Simulation summary

According to SCAN, hexagonal platinum monogermanide (PtGe) (P63mc) (remark: doubtful) has a density of states within about 0.2 eV of the Fermi energy of 0.306 states/eV per atom and an average Fermi velocity of 6.341 10⁵ m/s.
According to DFT-PBEsol, CaCd (R-3m) has a density of states within about 0.4 eV of the Fermi energy of 0.658 states/eV per atom and a highest zone-center phonon frequency of the computed cell of 171.3 cm^-1.